DFT results

Within PBEsol, Sc2PdSi2 (P4/mbm) is found to have a lowest Γ-point phonon frequency excluding acoustic modes (imaginary reported as negative) of 94.41 cm^-1.

the (100) LaRhGa surface (P4/nmm, #129) (10.7-Å-thick slab) was studied in HSE06, where its vacuum work function equals 3.21 eV.

Within r²SCAN+D3(BJ)-ATM, the (100) SnGe surface (P2_1, #4) (12.6 Å layer with hydrogen surface passivation) is found to have an electron affinity of 4.07 eV.

Within PBEsol+DMFT, a neutral ruthenium vacancy in RuAgO3 (Pmmm, #47) (supercell size: 30 atoms) is found to have a largest long-lived d-shell local moment in the paramagnetic state of 1.144 μ_B and a maximum instantaneous local moment of a d shell of 1.944 μ_B.

Within PBEsol, a neutral zinc vacancy in ScZnIn2 (Cmcm, #63) (pure-element reservoirs, 32-atom supercell) is found to have a defect formation energy of 0.78 eV.

the (11-20) Zr3NbC2N2 surface (R-3m, #166) (4.8-Å-thick slab) was studied in vdW-DF, where its vacuum work function equals 2.87 eV.

Within r²SCAN+rVV10, gold incorporated on the iron sublattice in Sc2FeCo3 (R-3m, #166) (1/4 substitution) is found to have a density of states N(E) averaged over approximately EF ± 0.4 eV of 0.807 states/eV per atom, an electron spin polarization in an energy window around EF of -45.74 %, a total magnetization of the cell of 18.93 μ_B and a largest on-site spin moment of 2.595 μ_B.

Within PBEsol, the (11-20) SrPtAl2 surface (R-3m, #166) (6.5-Å-thick slab) is found to have a vacuum work function of 3.72 eV.

Within vdW-DF, a neutral palladium interstitial in PtPd3In4 (R3, #146) (pure-element reservoirs, 32-atom supercell) (remark: doubtful: it includes the strain energy of another functional's geometry) is found to have a defect formation energy of 3.31 eV.

Within B3LYP, SnSeCNF (Pnma, #62) is found to have a calculated VBM–CBM gap of 3.74 eV.

Within r²SCAN+D3(BJ)-ATM, InGa3PAs3 (P1, #1) is found to have a formation energy of -0.41 eV per atom.

Within HISS, the (010) La2S3 surface (C2/m, #12) (12.6-Å-thick slab) is found to have a calculated VBM–CBM gap of 3.57 eV. When bulk La2S3 (phase not stated) is measured, the band gap is 2.91 eV.